Computed values

Q: What does r2SCAN give for AlN$_2$Nb (P$\bar{3}$m1, no. 164) (-1.2% biaxial strain parallel to (0001))?
A: The cell volume per atom is 9.4 Å³ per atom.